{"formula": "Ta3W5", "sg": "Cmmm", "xc": "r2SCAN", "electron-phonon resistivity at 300 K [μΩ cm]": 4.3}
{"formula": "hexagonal ZrPd2In", "sg": "P6_3/mmc, hexagonal", "xc": "r2SCAN", "electron-phonon resistivity at 300 K [μΩ cm]": 24.5}
{"formula": "bcc V", "xc": "r2SCAN", "remark": "doubtful", "electron-phonon resistivity at 300 K [μΩ cm]": 30.6, "experimental value": "resistivity = 20 μΩ cm (bcc, 300 K)"}
{"formula": "hexagonal TiHf2B6", "sg": "P6/mmm, hexagonal", "case": "same cell size and shape as ScHf2B6", "xc": "PBEsol", "electron-phonon resistivity at 300 K [μΩ cm]": 6.7}
{"formula": "A15 V3Rh", "xc": "PBEsol", "electron-phonon resistivity at 300 K [μΩ cm]": 29.2}
{"formula": "Sc2ZrSe4", "sg": "Cmmm", "xc": "PBEsol", "electron-phonon resistivity at 300 K [μΩ cm]": 47.3}
{"formula": "PdWP2", "sg": "P63/mmc", "xc": "r2SCAN", "electron-phonon resistivity at 300 K [μΩ cm]": 44.9}
{"formula": "hexagonal Sr2AgGa3", "sg": "P-6m2, hexagonal", "xc": "r2SCAN", "electron-phonon resistivity at 300 K [μΩ cm]": 51.2}